Simulation summary

CrSi35C36 [P3m1, trigonal] by r²SCAN → cell volume per atom 10.4 Å3/atom